Relaxed structures from a DFT study of interstitial H near the interface of Hf0.5Zr0.5O2/SiO2 on Si(001)

They can include metastable forms and reference structures, such as a clean host or a free molecule. Learned potentials proposed many of the starting structures, and made any amorphous part.

A periodic cell (H5Hf17O130Si122Zr16, net moment 1 μB), relaxed in r2SCAN:
290
Lattice="10.8885 0 0 0 10.8885 0 1.0861 -0.355 38.0228" pbc="T T T"
O 2.865 2.727 0.14
O 8.329 8.107 0.197
Si 4.042 3.855 0.282
Si 9.471 9.264 0.259
Si 1.604 1.728 0.416
Si 2.018 7.045 0.377
Si 4.118 9.383 0.41
Si 7.214 6.964 0.497
Si 7.522 1.796 0.568
Si 9.197 3.575 0.598
Si 0.257 8.148 1.538
Si 2.844 0.049 1.608
Si 5.688 2.784 1.649
Si 8.5 0.019 1.712
Si 3.044 5.462 1.72
Si 5.648 8.194 1.739
Si 8.327 5.381 1.795
Si 0.116 2.764 1.851
Si 4.288 1.378 2.97
Si 9.802 6.793 2.993
Si 1.547 9.53 2.994
Si 7.05 9.572 3.042
Si 1.576 4.157 3.068
Si 4.359 6.804 3.126
Si 9.8 1.294 3.191
Si 6.943 4.103 3.156
Si 5.647 0.028 4.379
Si 2.946 2.739 4.372
Si 8.366 2.706 4.438
Si 0.232 5.491 4.438
Si 2.93 8.19 4.383
Si 8.422 8.167 4.364
Si 5.664 5.469 4.532
Si 0.276 10.838 4.49
Si 1.625 1.373 5.785
Si 6.998 1.363 5.78
Si 4.269 4.082 5.798
Si 9.752 4.092 5.772
Si 1.587 6.847 5.78
Si 7.077 6.838 5.801
Si 4.304 9.544 5.76
Si 9.753 9.498 5.791
Si 8.382 -0.002 7.11
Si 0.234 2.731 7.129
Si 5.655 2.732 7.136
Si 2.929 5.474 7.132
Si 5.682 8.194 7.134
Si 2.972 0.021 7.157
Si 8.413 5.452 7.16
Si 0.225 8.161 7.161
Si 4.332 1.384 8.524
Si 9.737 1.362 8.473
Si 1.581 4.118 8.491
Si 7.02 4.084 8.495
Si 4.315 6.812 8.489
Si 9.764 6.81 8.536
Si 1.591 9.531 8.496
Si 7.048 9.55 8.503
Si 11.08 -0.017 9.828
Si 8.37 2.708 9.849
Si 2.973 2.789 9.84
Si 5.716 0.031 9.867
Si 5.67 5.449 9.858
Si 11.117 5.445 9.886
Si 2.973 8.184 9.854
Si 8.39 8.181 9.877
Si 1.579 1.385 11.079
Si 9.706 4.082 11.197
Si 1.608 6.824 11.215
Si 7.013 6.817 11.22
Si 4.375 9.544 11.196
Si 7.049 1.364 11.289
Si 4.34 4.11 11.273
Si 9.731 9.542 11.266
Si 2.992 0.097 12.405
Si 11.079 2.657 12.447
Si 2.986 5.519 12.605
Si 8.359 5.456 12.574
Si 5.705 8.188 12.623
Si 11.137 8.18 12.577
Si 8.358 -0.031 12.696
Si 5.701 2.737 12.662
Si 1.559 4.041 13.717
Si 1.693 9.618 13.747
Si 4.304 1.325 13.94
Si 9.762 6.807 13.919
Si 9.795 1.334 13.951
Si 7.032 4.127 14.042
Si 4.276 6.93 14.039
Si 7.032 9.485 14.145
Si 2.652 2.529 15.091
Si 10.969 5.183 15.076
Si 0.583 0.196 15.166
Si 8.741 2.981 15.222
Si 3.322 8.795 15.209
Si 5.135 10.412 15.235
Si 5.86 5.779 15.313
Si 8.266 7.837 15.431
O 1.593 1.398 15.625
O 9.877 4.086 15.684
O 7.078 6.771 15.766
H 0.889 5.81 16.144
O 3.075 3.346 16.432
H 5.406 -0.055 16.64
O 8.181 2.248 16.572
O 11.225 10.249 16.562
O 5.096 5.445 16.717
O 2.56 8.699 16.69
O 8.972 8.078 16.906
Si 1.328 9.375 17.521
O 10.109 5.874 17.938
Si 2.659 3.387 17.995
O 6.613 3.772 17.951
Si 7.909 2.813 18.069
Si 9.863 7.464 18.115
O 1.153 4.002 18.181
Si 5.354 4.763 18.152
O 11.302 8.207 18.169
O 2.728 1.89 18.577
O 9.33 3.452 18.559
O 3.908 4.201 18.667
Si 10.572 4.511 18.709
O 1.948 10.267 18.718
O 7.398 1.647 19.037
O 5.872 5.788 19.296
Si 2.085 0.774 19.539
O 9.128 7.686 19.578
O 0.603 1.325 19.927
O 6.687 10.152 19.916
Si 7.542 0.608 20.254
O 10.72 4.845 20.28
O 9.144 0.321 20.352
Si 6.438 5.462 20.783
O 2.947 0.568 20.877
O 7.841 4.692 20.927
Si 10.372 1.076 21.04
Si 9.886 7.568 21.022
H 1.037 7.324 21.326
O 6.504 6.978 21.433
Hf 5.943 9.062 21.356
O 5.375 4.455 21.517
O 7.069 1.168 21.684
O 3.168 5.798 21.674
O 10.104 8.913 21.844
O 9.993 2.445 21.883
Zr 9.623 4.472 21.88
O 1.592 7.826 21.997
O 4.168 8.269 22.001
O 3.022 3.144 22.126
Si 3.938 4.45 22.202
O 9.217 6.591 22.183
O 10.937 0.3 22.345
Si 3.045 7.211 22.419
O 5.013 10.544 22.618
O 7.31 9.153 22.688
Hf 3.248 1.056 22.767
O 11.373 4.868 23.122
Zr 11.423 9.358 23.294
O 2.437 9.992 23.334
Zr 7.464 7.178 23.391
Hf 6.59 0.755 23.585
O 1.597 1.869 23.645
O 4.977 2.009 23.693
O 3.87 4.679 23.849
Hf 10.423 1.613 23.949
O 6.675 5.297 23.898
O 8.396 1.87 24.02
O 9.042 4.525 24
O 3.177 7.244 24.061
Hf 1.876 3.842 24.171
Zr 4.301 9.267 24.197
O 5.697 7.677 24.295
O 11.422 7.793 24.655
O 10.624 -0.208 24.795
Zr 10.371 5.933 24.794
O 8.726 7.419 24.913
Zr 7.522 3.592 25.019
O 6.104 10.146 24.971
O 3.636 0.355 25.12
Hf 5.074 5.907 25.069
O 11.045 3.072 25.281
O 1.351 5.45 25.523
O 6.618 1.626 25.621
Zr 4.564 2.189 25.797
O 2.729 3.027 25.917
O 5.609 4.026 25.902
Hf 2.079 7.301 26.054
O 3.603 8.771 26.094
O 6.674 6.287 26.474
O 3.728 6.059 26.551
O 8.609 9.727 26.574
O 9.787 5.978 26.706
Zr 6.792 10.631 26.823
O 1.433 0.792 26.942
O 7.99 3.72 26.945
Hf 8.284 7.559 26.922
O 1.184 9.108 26.927
Hf 10.484 10.461 26.874
Zr 2.988 10.475 26.99
O 9.92 1.493 27.088
Hf 0.931 2.737 27.18
O 4.727 0.807 27.41
O 6.516 8.776 27.666
Zr 6.505 4.888 27.962
O 1.843 6.852 28.107
O 9.911 7.899 28.184
O 7.295 1.094 28.276
O 10.398 3.903 28.276
O 4.915 3.574 28.419
O 2.255 3.731 28.381
Hf 8.873 2.498 28.459
Zr 3.326 5.467 28.541
O 8.024 6.124 28.665
Hf 9.96 5.831 28.867
O 5.183 6.357 28.942
O 10.569 10.336 28.942
O 2.735 9.683 28.959
Zr 11.679 8.5 29.068
Zr 5.607 1.837 29.277
O 0.894 1.854 29.451
O 7.288 3.443 29.481
Hf 5.751 8.291 29.48
O 5.39 10.433 29.744
O 3.714 1.47 29.956
O 11.085 6.904 30.232
Hf 2.342 2.935 30.282
O 9.24 1.868 30.361
O 2.89 5.066 30.443
O 7.359 8.166 30.474
Hf 3.583 10.332 30.603
Zr 10.868 0.484 30.685
O 9.543 4.657 30.82
O 4.381 8.438 30.979
O 11.767 9.352 30.987
O 5.825 2.498 31.328
Zr 7.907 3.232 31.497
O 1.967 0.843 31.695
O 1.038 3.663 31.736
Si 10.568 4.486 32.048
Si 7.7 8.395 32.034
O 3.485 3.342 32.158
O 7.07 4.948 32.16
Hf 11.156 7.843 32.237
O 9.163 7.839 32.299
O 9.871 0.119 32.412
O 2.384 7.197 32.354
O 7.461 9.949 32.387
Si 4.823 2.582 32.61
Zr 2.506 5.159 32.559
O 7.771 1.697 32.739
O 11.211 5.794 32.73
O 3.212 9.823 32.787
O 6.493 7.598 32.874
Si 8.386 0.239 33.03
O 4.272 1.099 33.004
O 4.727 5.938 33.05
Hf 4.052 7.94 33.047
Si 2.756 0.462 33.087
O 9.749 3.575 33.153
Si 6.374 5.941 33.194
O 5.433 3.315 33.935
O 11.197 8.709 34.022
O 1.93 0.765 34.407
O 2.429 5.199 34.523
O 8.222 0.048 34.65
O 7.188 5.824 34.604
Si 9.976 3.425 34.813
O 3.406 7.619 34.908
O 11.503 2.87 35.152
O 8.783 2.494 35.343
O 9.258 7.458 35.333
O 3.478 2.546 35.417
O 9.636 4.899 35.37
Si 1.953 1.948 35.528
Si 5.104 2.804 35.465
Si 2.438 6.459 35.54
Si 10.753 8.135 35.453
O 6.186 1.576 35.626
Si 8.488 6.05 35.564
Si 7.795 1.237 35.657
O 11.818 6.979 35.836
O 5.436 3.821 36.699
O 10.807 9.23 36.684
O 1.868 1.265 36.996
O 2.877 5.891 36.999
O 7.873 5.988 37.067
O 8.152 0.78 37.156
H 5.852 9.598 37.221
H 10.771 3.645 37.294
O 4.122 7.891 37.959

A periodic cell (H5Hf17O130Si122Zr16, charge -1), relaxed in r2SCAN:
290
Lattice="10.8885 0 0 0 10.8885 0 1.0861 -0.355 38.0228" pbc="T T T"
O 2.853 2.714 0.167
O 8.317 8.099 0.217
Si 4.029 3.845 0.295
Si 9.46 9.256 0.261
Si 1.588 1.718 0.424
Si 2.005 7.034 0.371
Si 4.107 9.375 0.423
Si 7.201 6.954 0.503
Si 7.509 1.785 0.566
Si 9.183 3.565 0.607
Si 0.244 8.134 1.54
Si 2.827 0.037 1.619
Si 8.485 0.008 1.715
Si 5.676 2.769 1.657
Si 3.025 5.452 1.725
Si 5.634 8.18 1.749
Si 8.311 5.369 1.804
Si 0.1 2.751 1.861
Si 4.274 1.364 2.98
Si 9.789 6.78 3
Si 1.531 9.514 3.002
Si 7.037 9.56 3.049
Si 1.561 4.144 3.076
Si 4.342 6.79 3.134
Si 9.783 1.279 3.2
Si 6.929 4.087 3.166
Si 5.631 0.012 4.389
Si 2.93 2.724 4.38
Si 8.35 2.689 4.449
Si 0.216 5.475 4.446
Si 2.913 8.174 4.394
Si 8.407 8.152 4.372
Si 5.646 5.452 4.54
Si 0.258 10.821 4.498
Si 6.982 1.345 5.792
Si 1.609 1.357 5.793
Si 4.252 4.065 5.809
Si 9.736 4.075 5.782
Si 1.57 6.829 5.791
Si 7.061 6.822 5.809
Si 4.288 9.527 5.77
Si 9.736 9.481 5.802
Si 8.363 -0.023 7.124
Si 0.217 2.712 7.141
Si 5.638 2.714 7.146
Si 2.911 5.454 7.145
Si 5.665 8.175 7.146
Si 2.954 0.003 7.166
Si 8.395 5.434 7.17
Si 0.206 8.142 7.171
Si 9.719 1.343 8.485
Si 4.317 1.364 8.534
Si 1.564 4.096 8.506
Si 7.001 4.066 8.506
Si 4.298 6.792 8.502
Si 9.746 6.789 8.548
Si 1.573 9.511 8.505
Si 7.03 9.527 8.52
Si 11.06 -0.04 9.839
Si 5.695 0.009 9.881
Si 8.35 2.69 9.86
Si 2.96 2.767 9.853
Si 5.652 5.428 9.874
Si 11.098 5.424 9.9
Si 2.953 8.164 9.864
Si 8.369 8.152 9.895
Si 1.567 1.359 11.086
Si 9.681 4.063 11.212
Si 1.591 6.803 11.228
Si 6.991 6.789 11.247
Si 4.354 9.518 11.21
Si 7.029 1.345 11.3
Si 4.325 4.089 11.292
Si 9.713 9.515 11.278
Si 2.968 0.065 12.421
Si 11.064 2.635 12.442
Si 8.333 5.424 12.608
Si 2.973 5.504 12.621
Si 5.678 8.164 12.645
Si 11.118 8.152 12.594
Si 8.333 -0.058 12.701
Si 5.687 2.715 12.684
Si 1.534 4.024 13.713
Si 1.676 9.582 13.77
Si 4.285 1.294 13.947
Si 9.792 1.297 13.933
Si 9.737 6.79 13.94
Si 7.013 4.089 14.09
Si 4.258 6.908 14.073
Si 7.004 9.467 14.159
Si 2.627 2.505 15.075
Si 10.945 5.159 15.083
Si 0.56 0.162 15.181
Si 8.745 2.914 15.23
Si 3.292 8.769 15.255
Si 5.109 10.391 15.261
Si 5.846 5.76 15.356
Si 8.249 7.837 15.457
O 1.566 1.378 15.6
O 9.862 4.048 15.679
O 7.077 6.75 15.768
H 0.866 5.79 16.146
O 3.042 3.319 16.414
O 8.259 2.098 16.561
O 11.211 10.249 16.588
H 5.394 -0.059 16.656
O 2.51 8.679 16.717
O 5.085 5.463 16.762
O 8.941 8.128 16.916
O 6.436 3.496 17.639
Si 1.298 9.374 17.576
O 10.036 5.931 17.924
Si 7.83 2.733 18.002
Si 2.563 3.376 17.967
O 1.043 3.99 18.058
Si 5.318 4.584 18.101
Si 9.798 7.515 18.169
O 11.244 8.236 18.22
O 9.17 3.545 18.473
O 2.605 1.897 18.582
O 3.826 4.174 18.629
Si 10.476 4.524 18.626
O 1.945 10.273 18.746
O 7.374 1.667 19.094
O 6.06 5.328 19.31
H 5.492 7.958 19.292
Si 2.002 0.784 19.579
O 9.007 7.746 19.578
O 11.368 1.268 19.901
O 6.535 10.283 20.122
O 10.708 4.792 20.189
Si 7.438 0.698 20.39
O 9.028 0.351 20.521
O 2.834 0.66 20.941
Si 6.383 5.089 20.872
Hf 5.897 8.614 20.937
Si 10.331 1.073 21.106
O 7.84 4.488 21.186
Si 9.169 8.032 21.177
O 5.254 4.101 21.511
O 6.307 6.582 21.506
O 10.338 9.002 21.544
O 3.344 5.856 21.69
O 7.022 1.393 21.771
O 10.042 2.472 21.944
Zr 9.753 4.529 21.858
O 7.756 8.541 21.872
O 4.205 8.372 22.014
O 9.336 6.646 22.064
O 1.601 7.792 22.12
O 2.816 3.225 22.245
Si 3.88 4.428 22.267
O 10.963 0.317 22.392
Si 3.053 7.27 22.413
O 4.975 -0.156 22.73
Hf 3.212 1.083 22.85
Zr 11.547 9.272 23.132
O 11.322 4.864 23.195
Zr 7.563 6.733 23.323
O 2.497 10.052 23.422
Hf 6.43 0.999 23.619
O 1.572 1.852 23.821
O 4.851 2.218 23.8
O 6.459 5.102 23.842
O 3.798 4.717 23.908
Hf 10.42 1.599 23.999
O 8.859 4.932 23.962
O 8.393 2.065 24.088
O 3.325 7.268 24.081
O 5.881 7.671 24.122
Zr 4.462 9.3 24.117
Hf 1.856 3.847 24.229
O 11.463 7.856 24.686
O 10.586 -0.214 24.808
Zr 10.421 6.048 24.803
O 8.716 7.497 24.839
O 6.303 10.187 24.843
Zr 7.517 3.688 25.043
Hf 5.033 6.008 25.02
O 3.736 0.447 25.207
O 10.96 3.155 25.322
O 1.383 5.525 25.543
O 6.558 1.707 25.674
Zr 4.546 2.314 25.987
O 2.674 3.085 25.998
O 5.604 4.128 25.952
Hf 2.142 7.374 26.022
O 3.693 8.817 26.048
O 6.695 6.316 26.392
O 3.76 6.097 26.573
O 8.608 9.756 26.61
O 9.752 6.018 26.685
Zr 6.795 -0.222 26.772
Hf 8.278 7.606 26.839
Hf 10.505 10.475 26.832
O 1.437 0.822 26.947
O 1.229 9.14 26.925
Zr 3.012 10.495 26.949
O 7.981 3.761 26.979
O 9.917 1.504 27.114
Hf 0.894 2.759 27.195
O 4.757 0.775 27.486
O 6.469 8.816 27.632
Zr 6.456 4.907 27.912
O 1.86 6.907 28.103
O 9.917 7.927 28.149
O 7.317 1.081 28.277
O 4.915 3.442 28.281
O 10.367 3.939 28.292
O 2.216 3.779 28.42
Hf 8.847 2.52 28.456
Zr 3.272 5.516 28.529
O 7.977 6.161 28.628
Hf 9.905 5.874 28.838
O 5.166 6.351 28.931
O 10.58 10.354 28.946
O 2.754 9.687 28.954
Zr 11.674 8.531 29.053
Zr 5.62 1.788 29.286
O 0.887 1.877 29.466
O 7.24 3.447 29.486
Hf 5.743 8.3 29.451
O 5.401 10.441 29.803
O 3.707 1.474 29.981
O 11.056 6.929 30.22
Hf 2.346 2.945 30.289
O 9.225 1.895 30.368
O 2.951 5.072 30.462
O 7.341 8.177 30.466
Hf 3.57 10.335 30.599
Zr 10.855 0.501 30.672
O 9.501 4.683 30.833
O 4.375 8.428 30.971
O 0.888 9.367 30.987
O 5.798 2.519 31.347
Zr 7.88 3.248 31.482
O 1.952 0.856 31.713
O 1.021 3.705 31.71
Si 10.544 4.509 32.04
Si 7.68 8.414 32.023
O 3.447 3.339 32.201
O 7.063 4.963 32.176
Hf 11.137 7.86 32.215
O 2.365 7.211 32.349
O 9.145 7.868 32.298
O 9.854 0.121 32.405
O 7.435 9.967 32.382
Zr 2.482 5.174 32.541
Si 4.801 2.593 32.627
O 7.76 1.715 32.745
O 11.187 5.815 32.731
O 3.21 9.832 32.792
O 6.483 7.614 32.876
Si 8.371 0.253 33.018
O 4.263 1.111 33.044
Hf 4.042 7.947 33.024
Si 2.749 0.469 33.093
O 4.718 5.949 33.059
O 9.758 3.582 33.161
Si 6.362 5.959 33.198
O 5.417 3.329 33.954
O 11.186 8.71 34.022
O 1.924 0.763 34.421
O 2.416 5.204 34.517
O 8.211 0.056 34.644
O 7.174 5.842 34.614
Si 9.973 3.43 34.811
O 3.399 7.628 34.905
O 11.495 2.872 35.172
O 9.252 7.459 35.349
O 3.468 2.548 35.449
O 8.781 2.499 35.353
O 9.625 4.9 35.382
Si 10.749 8.134 35.449
Si 1.944 1.947 35.535
Si 5.093 2.808 35.474
Si 2.435 6.465 35.526
O 6.18 1.584 35.64
Si 8.479 6.052 35.566
Si 7.79 1.242 35.651
O 11.817 6.985 35.847
O 5.424 3.817 36.719
O 10.794 9.225 36.692
O 1.854 1.261 37.008
O 2.873 5.89 36.991
O 7.864 5.984 37.074
O 8.146 0.777 37.152
H 5.845 9.593 37.239
H 10.763 3.64 37.307
O 4.112 7.884 37.973

A periodic cell (H5Hf17O130Si122Zr16, charge +1), relaxed in r2SCAN:
290
Lattice="10.8885 0 0 0 10.8885 0 1.0861 -0.355 38.0228" pbc="T T T"
O 2.853 2.727 0.119
O 8.319 8.107 0.185
Si 4.03 3.854 0.289
Si 9.458 9.267 0.275
Si 1.593 1.73 0.411
Si 2.005 7.048 0.389
Si 4.103 9.384 0.419
Si 7.205 6.966 0.502
Si 7.509 1.798 0.575
Si 9.181 3.575 0.603
Si 0.24 8.145 1.55
Si 2.824 0.048 1.612
Si 8.478 0.017 1.72
Si 5.67 2.778 1.655
Si 3.026 5.458 1.727
Si 5.632 8.19 1.742
Si 0.102 2.76 1.849
Si 8.31 5.38 1.801
Si 4.267 1.374 2.978
Si 9.783 6.789 3.004
Si 1.529 9.529 3.003
Si 1.557 4.151 3.074
Si 4.343 6.8 3.133
Si 7.029 9.567 3.051
Si 9.783 1.292 3.195
Si 6.925 4.099 3.162
Si 5.624 0.021 4.387
Si 2.924 2.732 4.381
Si 8.346 2.7 4.444
Si 0.211 5.483 4.446
Si 2.91 8.184 4.391
Si 8.399 8.161 4.373
Si 5.643 5.461 4.54
Si 0.253 10.832 4.498
Si 1.603 1.367 5.795
Si 6.976 1.356 5.787
Si 4.247 4.075 5.808
Si 9.729 4.085 5.782
Si 1.564 6.839 5.788
Si 7.054 6.831 5.811
Si 4.281 9.537 5.77
Si 9.729 9.492 5.801
Si 8.355 -0.012 7.121
Si 0.209 2.721 7.14
Si 5.631 2.723 7.145
Si 2.904 5.463 7.142
Si 5.657 8.184 7.145
Si 2.946 0.011 7.168
Si 8.387 5.443 7.171
Si 11.087 8.152 7.17
Si 4.308 1.374 8.534
Si 9.711 1.351 8.483
Si 1.555 4.107 8.505
Si 6.994 4.075 8.506
Si 4.288 6.801 8.499
Si 9.738 6.8 8.548
Si 1.563 9.521 8.507
Si 7.02 9.54 8.516
Si 11.05 -0.028 9.84
Si 5.684 0.019 9.882
Si 8.342 2.696 9.86
Si 2.946 2.774 9.854
Si 5.639 5.436 9.87
Si 11.089 5.433 9.899
Si 2.942 8.17 9.863
Si 8.36 8.169 9.891
Si 1.552 1.369 11.094
Si 9.678 4.067 11.211
Si 1.579 6.812 11.23
Si 6.978 6.804 11.232
Si 4.338 9.529 11.207
Si 7.021 1.354 11.301
Si 4.311 4.096 11.289
Si 9.7 9.531 11.28
Si 2.951 0.07 12.426
Si 11.055 2.644 12.462
Si 8.322 5.439 12.582
Si 2.955 5.504 12.621
Si 5.664 8.174 12.635
Si 11.104 8.166 12.591
Si 8.325 -0.042 12.711
Si 5.67 2.719 12.678
Si 1.53 4.027 13.741
Si 1.652 9.596 13.784
Si 4.272 1.297 13.949
Si 9.722 6.792 13.923
Si 9.773 1.316 13.964
Si 6.999 4.112 14.059
Si 4.24 6.917 14.059
Si 6.984 9.477 14.153
Si 2.626 2.5 15.096
Si 10.93 5.176 15.085
Si 0.549 0.179 15.205
Si 8.721 2.968 15.223
Si 5.833 5.772 15.326
Si 3.27 8.764 15.252
Si 5.087 10.389 15.263
Si 8.223 7.834 15.422
O 1.563 1.383 15.653
O 9.843 4.08 15.721
O 7.051 6.761 15.796
H 0.835 5.818 16.158
O 3.081 3.286 16.451
O 8.175 2.209 16.574
O 11.204 10.258 16.627
H 5.37 -0.067 16.664
O 5.065 5.447 16.738
O 2.487 8.646 16.735
O 8.938 8.111 16.895
Si 1.287 9.36 17.577
O 6.523 3.68 17.919
Si 7.855 2.777 18.048
Si 2.607 3.366 17.99
O 10.031 5.909 17.965
O 1.083 3.974 18.104
Si 5.3 4.712 18.143
Si 9.775 7.499 18.133
O 11.209 8.247 18.281
O 2.658 1.896 18.649
O 9.245 3.474 18.575
Si 10.519 4.509 18.641
O 3.84 4.201 18.676
O 1.963 10.231 18.776
O 7.361 1.611 19.036
O 5.894 5.673 19.317
O 8.932 7.716 19.55
Si 2.078 0.739 19.593
O 0.582 1.216 20.022
O 6.576 10.155 20.003
O 10.757 4.822 20.214
Si 7.479 0.608 20.273
O 9.077 0.273 20.37
Si 6.394 5.312 20.809
O 2.957 0.577 20.945
H 11.323 8.304 20.974
Si 10.305 1.019 21.086
O 7.842 4.655 21.083
Si 9.159 8.003 21.116
O 10.555 8.861 21.243
Hf 6.006 8.905 21.378
O 5.316 4.281 21.485
O 6.441 6.799 21.505
O 7.108 1.227 21.712
O 3.233 5.817 21.7
Zr 9.744 4.493 21.813
O 10.027 2.424 21.914
O 4.147 8.302 21.887
O 7.979 8.749 21.984
O 9.371 6.681 22.061
O 2.92 3.181 22.212
Si 3.916 4.443 22.234
O 1.558 7.781 22.165
O 10.732 0.166 22.414
Si 3.032 7.251 22.401
O 5.344 10.38 22.639
Hf 3.217 1.101 22.825
O 11.319 4.83 23.153
Zr 0.703 9.316 23.254
Zr 7.63 6.692 23.366
O 2.53 10.015 23.366
Hf 6.593 0.911 23.61
O 1.55 1.817 23.648
O 4.938 2.036 23.652
O 6.489 5.089 23.835
O 3.846 4.68 23.885
O 8.884 4.927 23.948
Hf 10.418 1.57 24.013
O 8.417 2.024 24.048
O 3.35 7.277 24.068
O 5.903 7.688 24.051
Hf 1.863 3.839 24.183
Zr 4.455 9.258 24.208
O 11.5 7.872 24.717
O 10.699 -0.23 24.837
Zr 10.456 6.042 24.791
O 8.77 7.51 24.824
O 6.287 10.185 24.93
Hf 5.06 5.986 25.014
O 3.749 0.363 25.103
Zr 7.526 3.672 25.063
O 11.017 3.104 25.282
O 1.431 5.505 25.479
O 6.605 1.717 25.616
Zr 4.573 2.253 25.845
O 2.709 3.021 25.902
O 5.605 4.082 25.935
Hf 2.176 7.335 26.085
O 3.738 8.788 26.104
O 6.744 6.302 26.336
O 3.794 6.077 26.551
O 8.65 9.776 26.588
O 9.817 6.018 26.658
Zr 6.84 -0.232 26.838
Hf 8.33 7.614 26.848
O 1.489 0.807 26.933
O 1.291 9.135 26.942
Hf 10.546 10.459 26.893
O 8.024 3.775 26.958
Zr 3.041 10.489 27.001
O 9.955 1.497 27.104
Hf 0.942 2.742 27.208
O 4.751 0.859 27.412
O 6.548 8.798 27.626
Zr 6.521 4.943 27.934
O 1.911 6.875 28.106
O 9.979 7.943 28.113
O 7.327 1.146 28.256
O 10.419 3.949 28.256
O 4.939 3.612 28.404
O 2.285 3.747 28.369
Hf 8.906 2.531 28.476
Zr 3.371 5.469 28.557
O 8.04 6.204 28.593
Hf 9.97 5.878 28.845
O 5.232 6.39 28.909
O 2.788 9.72 28.969
O 10.624 10.351 28.954
Zr 0.842 8.523 29.083
Zr 5.642 1.886 29.285
O 0.909 1.885 29.419
O 7.313 3.493 29.467
Hf 5.794 8.325 29.47
O 5.448 10.47 29.719
O 3.751 1.505 29.945
O 11.095 6.932 30.203
Hf 2.359 2.952 30.284
O 9.27 1.901 30.358
O 2.932 5.078 30.436
O 7.393 8.182 30.465
Hf 3.651 10.369 30.609
Zr 10.9 0.505 30.697
O 9.555 4.702 30.792
O 4.432 8.471 30.965
O 0.899 9.37 30.994
O 5.839 2.548 31.318
Zr 7.925 3.273 31.506
O 1.985 0.877 31.672
O 1.045 3.695 31.71
Si 10.578 4.521 32.026
Si 7.718 8.413 32.033
O 7.081 4.982 32.149
O 3.488 3.359 32.158
O 2.406 7.22 32.334
O 9.182 7.857 32.292
Hf 11.172 7.874 32.26
O 9.881 0.139 32.395
O 7.475 9.97 32.368
Si 4.835 2.61 32.607
Zr 2.52 5.182 32.57
O 7.779 1.715 32.708
O 11.228 5.822 32.713
O 3.223 9.846 32.761
O 6.506 7.621 32.865
Si 8.394 0.26 33.021
O 4.293 1.109 32.956
O 4.737 5.961 33.041
Si 2.771 0.486 33.072
O 9.75 3.608 33.123
Hf 4.065 7.961 33.054
Si 6.384 5.965 33.195
O 5.441 3.336 33.931
O 11.198 8.739 34.029
O 1.939 0.786 34.383
O 2.437 5.224 34.518
O 8.227 0.07 34.633
O 7.194 5.843 34.599
Si 9.981 3.445 34.797
O 3.411 7.636 34.898
O 11.508 2.887 35.118
O 8.783 2.513 35.307
O 9.643 4.92 35.346
O 9.259 7.476 35.322
O 3.482 2.559 35.389
Si 1.956 1.964 35.517
Si 5.108 2.819 35.467
Si 2.441 6.479 35.549
Si 10.749 8.157 35.465
O 6.19 1.589 35.605
Si 8.494 6.066 35.566
Si 7.8 1.256 35.651
O 11.82 6.997 35.816
O 5.434 3.828 36.702
O 10.805 9.241 36.696
O 1.864 1.278 36.978
O 2.871 5.901 36.998
O 8.161 0.802 37.142
O 7.878 5.99 37.062
H 5.837 9.598 37.228
H 10.74 3.634 37.288
O 4.105 7.893 37.96
